Formula	Space group	Case	Functional	Result
CsTaW$_{3}$S$_{8}$	P$\bar{6}$m2, No. 187	-	r2SCAN+rVV10	heat of formation -1.13 eV per atom
NiHfW$_{3}$O$_{12}$	R$\bar{3}$, No. 148	-	r2SCANh	computed band gap 4.63 eV
MoZn$_{3}$In$_{8}$Sn$_{4}$Sb$_{15}$Se	Cm, No. 8	-	HSE	computed band gap 0.22 eV
Sr$_{2}$Ca$_{4}$Bi$_{2}$MgSiO$_{6}$	Cmcm, No. 63	-	r²SCAN	heat of formation -2.54 eV per atom
Cu$_{3}$Ga$_{4}$Se$_{8}$	P$\bar{4}$, No. 81	-	r2SCAN+rVV10	atomic volume 22.2 A^3/atom
Ti2V2C3	C2/m	-	r²SCAN	heat of formation -0.82 eV per atom
Ti$_{7}$C$_{6}$	R$\bar{3}$m, No. 166	isolated Cu impurity	r²SCAN	misfit volume of Cu -3.0 Å^3
Y$_{5}$ZrGe$_{3}$Se$_{3}$	Cm, No. 8	-	r²SCAN	heat of formation -1.55 eV per atom